Computed values

[r²SCAN+rVV10] Sn₂BiAgTe₄ in P2/m: interband ε2 at 3 eV = 16, interband ε2 at 5 eV = 3.0
[DFT-r2SCAN] In₅Ag₃ in P6₃/mcm: interband ε2 at 3 eV = 5.2, interband ε2 at 5 eV = 1.5
[DFT-r2SCAN] CuSc₂Sb in Amm2: interband ε2 at 0.5 eV = 31, interband ε2 at 0.75 eV = 19, interband ε2 at 1 eV = 15, interband ε2 at 1.25 eV = 18, interband ε2 at 1.5 eV = 16, interband ε2 at 2 eV = 12
[DFT-r2SCAN] PtHoAs in P6₃/mmc: interband ε2 at 0.5 eV = 9.4, interband ε2 at 0.75 eV = 37, interband ε2 at 1 eV = 24, interband ε2 at 1.25 eV = 18, interband ε2 at 1.5 eV = 20, interband ε2 at 2 eV = 14
[DFT-r2SCAN] BiGa₂Zr₅ in I4/mcm: interband ε2 at 0.5 eV = 70, interband ε2 at 0.75 eV = 42, interband ε2 at 1 eV = 24, interband ε2 at 1.25 eV = 19, interband ε2 at 1.5 eV = 17, interband ε2 at 2 eV = 14
[DFT-r2SCAN] Ni₂Sc₅Ge in I4/mcm: interband ε2 at 0.5 eV = 73, interband ε2 at 0.75 eV = 45, interband ε2 at 1 eV = 35, interband ε2 at 1.25 eV = 26, interband ε2 at 1.5 eV = 21, interband ε2 at 2 eV = 17
[DFT-r2SCAN] Fe₂VSc in P4/mmm: interband ε2 at 3 eV = 14, interband ε2 at 5 eV = 8.3
[DFT-r2SCAN] InCu₆Sc₁₂ in Im3̄: interband ε2 at 0.5 eV = 52, interband ε2 at 0.75 eV = 58, interband ε2 at 1 eV = 45, interband ε2 at 1.25 eV = 34, interband ε2 at 1.5 eV = 26, interband ε2 at 2 eV = 17
[DFT-r2SCAN] V2ZnC in P63/mmc: interband ε2 at 0.5 eV = 79, interband ε2 at 0.75 eV = 51, interband ε2 at 1 eV = 38, interband ε2 at 1.25 eV = 29, interband ε2 at 1.5 eV = 25, interband ε2 at 2 eV = 20
[DFT-r2SCAN] Sr2LaAg6 in P6/mmm: interband ε2 at 3 eV = 5.3, interband ε2 at 5 eV = 4.1
[DFT-r2SCAN] CaNiPaS4 in P21/m: interband ε2 at 3 eV = 4.1, interband ε2 at 5 eV = 5.6
[DFT-r2SCAN] GdLaS₂ in R3̄m: interband ε2 at 3 eV = 1.7, interband ε2 at 5 eV = 4.9
[DFT-r2SCAN] Pt₆NbLi in P4/mmm: interband ε2 at 0.5 eV = 23, interband ε2 at 0.75 eV = 32, interband ε2 at 1 eV = 41, interband ε2 at 1.25 eV = 55, interband ε2 at 1.5 eV = 44, interband ε2 at 2 eV = 35
[DFT-r2SCAN] Ir₃NbLa₂Ge₄ in P4̄m2: interband ε2 at 3 eV = 12, interband ε2 at 5 eV = 9.2
[DFT-r2SCAN] ordered BaIn₁.₅Ga₀.₅Al₂ in P4̄m2: interband ε2 at 0.5 eV = 34, interband ε2 at 0.75 eV = 28, interband ε2 at 1 eV = 19, interband ε2 at 1.25 eV = 20, interband ε2 at 1.5 eV = 25, interband ε2 at 2 eV = 29
[DFT-r2SCAN] CaCu2Si2 in I4/mmm: interband ε2 at 3 eV = 11, interband ε2 at 5 eV = 7.0
[DFT-r2SCAN] ZnPt₅Y₄ in C2/m: interband ε2 at 3 eV = 13, interband ε2 at 5 eV = 7.3
[DFT-r2SCAN] PtIr₂Nb₃ in P4/mmm: interband ε2 at 0.5 eV = 40, interband ε2 at 0.75 eV = 23, interband ε2 at 1 eV = 22, interband ε2 at 1.25 eV = 25, interband ε2 at 1.5 eV = 24, interband ε2 at 2 eV = 29
[DFT-r2SCAN] GaIrMn₂ in P4/mmm: interband ε2 at 0.5 eV = 40, interband ε2 at 0.75 eV = 35, interband ε2 at 1 eV = 22, interband ε2 at 1.25 eV = 24, interband ε2 at 1.5 eV = 31, interband ε2 at 2 eV = 20
[DFT-r2SCAN] Ca3LaAu2 in Pmc21: interband ε2 at 0.5 eV = 89, interband ε2 at 0.75 eV = 55, interband ε2 at 1 eV = 31, interband ε2 at 1.25 eV = 25, interband ε2 at 1.5 eV = 20, interband ε2 at 2 eV = 11
[DFT-r2SCAN] Pd₃Rh in Pm3̄m: interband ε2 at 0.5 eV = 76, interband ε2 at 0.75 eV = 58, interband ε2 at 1 eV = 44, interband ε2 at 1.25 eV = 39, interband ε2 at 1.5 eV = 31, interband ε2 at 2 eV = 22
[DFT-r2SCAN] PtRuNiTa in Pmmm: interband ε2 at 3 eV = 27, interband ε2 at 5 eV = 9.3
[DFT-r2SCAN] MnV₂ in Cmcm: interband ε2 at 0.5 eV = 59, interband ε2 at 0.75 eV = 41, interband ε2 at 1 eV = 37, interband ε2 at 1.25 eV = 38, interband ε2 at 1.5 eV = 37, interband ε2 at 2 eV = 30
[DFT-r2SCAN] Sc4As3S in Cmmm: interband ε2 at 0.5 eV = 2.3, interband ε2 at 0.75 eV = 1.3, interband ε2 at 1 eV = 3.0, interband ε2 at 1.25 eV = 5.7, interband ε2 at 1.5 eV = 7.3, interband ε2 at 2 eV = 8.7